DFT results

With r2SCAN+rVV10, we obtain for bromine(III) fluoride (Cmc2_1, no. 36) a main component Vzz of the bromine EFG tensor of -157.88 10²¹ V/m², a Br quadrupolar asymmetry parameter ηQ of 0.08, a ⁷⁹Br NQR frequency of 589.89 MHz and a ⁷⁹Br NQCC of 1178.45 MHz.
With r2SCAN+rVV10, we obtain for Br1 Cl6 Y1 (C2/c, no. 15) a main component Vzz of the bromine EFG tensor of -113.27 10²¹ V/m², a Br quadrupolar asymmetry parameter ηQ of 0.08, a ⁷⁹Br NQR frequency of 423.1 MHz and a ⁷⁹Br NQCC of 845.5 MHz.
With r²SCAN, we obtain for PdBr4 (P2/c) a main component Vzz of the bromine EFG tensor of 64.89 10²¹ V/m², a Br quadrupolar asymmetry parameter ηQ of 0.10, a ⁷⁹Br NQR frequency of 242.6 MHz and a ⁷⁹Br NQCC of 484.3 MHz.
With r2SCAN+rVV10, we obtain for Br6 Cl3 Cs1 Pd2 (P-6m2, no. 187) a main component Vzz of the bromine EFG tensor of 78.88 10²¹ V/m², a Br quadrupolar asymmetry parameter ηQ of 0.02, a ⁷⁹Br NQR frequency of 294.4 MHz and a ⁷⁹Br NQCC of 588.76 MHz.
Calculations on Br8 Ga2 Pd1 (C2/m, no. 12) with r2SCAN+rVV10 yield a main component Vzz of the bromine EFG tensor of 45.53 10²¹ V/m², a Br quadrupolar asymmetry parameter ηQ of 0.00, a ⁷⁹Br NQR frequency of 169.93 MHz and a ⁷⁹Br NQCC of 339.86 MHz.
Calculations on potassium bromoplatinite (P4/mmm, no. 123) with r²SCAN yield a main component Vzz of the bromine EFG tensor of 39.98 10²¹ V/m², a Br quadrupolar asymmetry parameter ηQ of 0.09, a ⁷⁹Br NQR frequency of 149.4 MHz and a ⁷⁹Br NQCC of 298.4 MHz.
With r2SCAN+rVV10, we obtain for Bi1 Br1 Cl2 O1 (C2/m, no. 12) a main component Vzz of the bromine EFG tensor of 116.32 10²¹ V/m², a Br quadrupolar asymmetry parameter ηQ of 0.06, a ⁷⁹Br NQR frequency of 434.4 MHz and a ⁷⁹Br NQCC of 868.2 MHz.
Calculations on Br2 Se6 (C2, no. 5) with r2SCAN+rVV10 yield a main component Vzz of the bromine EFG tensor of 73.30 10²¹ V/m², a Br quadrupolar asymmetry parameter ηQ of 0.18, a ⁷⁹Br NQR frequency of 275.0 MHz and a ⁷⁹Br NQCC of 547.1 MHz.
With r2SCAN+rVV10, we obtain for Br2 N1 Nb1 (P4bm, no. 100) a main component Vzz of the bromine EFG tensor of 26.17 10²¹ V/m², a Br quadrupolar asymmetry parameter ηQ of 0.88, a ⁷⁹Br NQR frequency of 109.6 MHz and a ⁷⁹Br NQCC of 195.3 MHz.
Calculations on PtTe2Br6 (P-1) with r²SCAN yield a main component Vzz of the bromine EFG tensor of 67.79 10²¹ V/m², a Br quadrupolar asymmetry parameter ηQ of 0.07, a ⁷⁹Br NQR frequency of 253.2 MHz and a ⁷⁹Br NQCC of 506.0 MHz.
With r2SCAN+rVV10, we obtain for Br4 Cs1 Cu1 (I4/mcm, no. 140) a main component Vzz of the bromine EFG tensor of 57.09 10²¹ V/m², a Br quadrupolar asymmetry parameter ηQ of 0.22, a ⁷⁹Br NQR frequency of 214.7 MHz and a ⁷⁹Br NQCC of 426.2 MHz.